Computed values

1. low-density a-InGaZnO4 model with ρ = 5.53 g·cm⁻³, O atom (bonded to 2 Ga and 1 Zn at 1.83 to 2.01 Å), quenched structure 1, no defects: HSE06 on r²SCAN geometries (remark: such values missed their lab check; a learned potential made the glass) nuclear quadrupole coupling constant C_Q of ¹⁷O 5.57 MHz
2. reaction MoH2Cp2* → MoHCp2* + H* on Mo(110) precovered with 11.4 H per nm², cell cross-section 1.75 nm^2: r²SCAN+rVV10//rev-vdW-DF2 (remark: the same calculation in rev-vdW-DF2 missed its lab check on clean surfaces' barriers) apparent activation energy relative to the gas-phase reactant -3.36 eV
3. single gas-phase pair of neutral Cu and In atoms, spin treatment: unrestricted, state: lowest found: scalar-relativistic r²SCAN ⟨S^2⟩ at 1.3 Å separation 2.01, ⟨S^2⟩ at 1.4 Å separation 2.01, ⟨S^2⟩ at 1.5 Å separation 2.01, ⟨S^2⟩ at 1.6 Å separation 0.00, ⟨S^2⟩ at 1.8 Å separation 0.00, ⟨S^2⟩ at 2 Å separation 0.00
4. amorphous MoO3, OH coverage 4.1 nm⁻² (native MoOx model), tetrakis(dimethylamido)hafnium adsorbed on a full inhibitor layer of ethanol (bound by EtOH + OH* → C2H5O* + H2O; 3.4 per nm²), simulation cell cross-section 1.46 nm²: HSE06-D3(BJ)//r²SCAN+rVV10 (remark: not checked against measurements; includes a rearrangement of the surface; one patch of a glass that a learned potential made) energy of molecular adsorption, with negative values meaning bound -1.71 eV
5. vacancy-compensated Ba-doped Pca2₁ HfO2, Ba on 3.12% of cation sites and vacancies on 1.56% of O sites, epitaxially strained to the (111) plane of the polar phase at +2% biaxial strain, in its own lowest-energy orientation, single Hf31BaO63 SQS: r²SCAN+rVV10 (remark: not checked against measurements) shortest edge length of the pseudo-cubic unit cell 5.062 angstrom, intermediate-length cell edge in the pseudocubic setting 5.101 angstrom, largest pseudocubic lattice parameter 5.301 angstrom
6. zinc-blende GaAs in F-43m, Cu on Ga's site next to interstitial H, in its lowest form at each charge: DFT-HSE06 relaxation volume ΔV_rel of the -1 charge state, Fermi energy at the valence band edge 5.9 Å³, relaxation volume in charge state -1 with the Fermi level at the conduction band minimum -13.0 Å³, strain derivative of the defect formation energy, dE_f/dε, for biaxial tension in the (001) plane, q = -1, EF at the VBM -31 meV/%, strain derivative of the defect formation energy under uniaxial tension along [110], charge state -1, Fermi level at the VBM -15 meV/%
7. hydroxylated α-cristobalite SiO2(101) with 4.9 single silanols per nm², reaction O-SiH2(NEt2)* + H2O → O-SiH2(OH)* + HNEt2 (co-reactant's ligand exchange; following O-H* + SiH2(NEt2)2 → O-SiH2(NEt2)* + HNEt2; the grafted Si is bonded to one O of the surface), periodic surface cell, 1.63 nm²: RPBE//r²SCAN+rVV10 (remark: not checked against measurements) adsorption energy of the reactant before it reacts (negative values mean binding) -0.33 eV, E_rxn (separated products vs. separated reactants) -0.77 eV, E_rxn at the most stable site found (separated products vs. separated reactants) -0.91 eV, ΔE_rxn from the separated reactants to the adsorbed products, prior to desorption -0.85 eV, energy of desorption of the gaseous product 0.08 eV
8. Zn adlayer on the Cu(111) surface, cell cross-section 0.9 nm^2: rev-vdW-DF2 work function at a coverage of 1.1 per nm² 4.60 eV, average Bader charge per adsorbate at a coverage of 1.1 nm⁻² 0.19 e, work function at a coverage of 17.7 per nm² 4.67 eV, average Bader charge per adsorbate at a coverage of 17.7 nm⁻² 0.05 e
9. gaseous Si(NC4H8)⁻, triplet, anion of: (pyrrolidino)silicon: ωB97M-V//ωB97X-D3(BJ) (remark: the singlet is spin-contaminated, so the true gap may differ much; a ground state's spin is unsure) E(singlet) − E(triplet) 0.06 eV
10. the second transition state in the aqueous cleavage of the Si-O bond of Si(OH)2-O in the ring Si(OH)2O(SiH2O)3 (a cluster model of SiO2) by OH⁻, 3 further explicit waters, etchant at 1 mol/L, associative path; at this point: Si-O breaks: B3LYP-D4/C-PCM Si(central)–O(leaving) bond length 2.293 angstrom, magnitude of the imaginary frequency ν‡ 197 cm-1
11. β-Si3N4(0001) with 6.0 OH and 6.0 NH per nm², tricarbonyl(2,3-dimethylbutadiene)ruthenium adsorbed, 1.50 nm² cell: transition-state theory on optB88-vdW//r²SCAN+rVV10 (remark: not checked against measurements; the slab has a lower form) activation energy for molecular desorption from the Arrhenius equation at 250 °C 0.68 eV, log10 of the rate coefficient for molecular desorption in s⁻¹ at 150 °C 10.1, log10 of the rate coefficient for molecular desorption in s⁻¹ at 250 °C 11.7, log10 of the rate coefficient for molecular desorption in s⁻¹ at 350 °C 12.8
12. the reaction TiF4(g) + 5/2 [AlI3]2(g) + 7/2 H2(g) → TiAl(s) + 4 AlFI2(g) + 7 HI(g): CCSD(T) with measured sublimation enthalpies and rev-vdW-DF2's formation energy of the solid 298 K reaction enthalpy 8.39 eV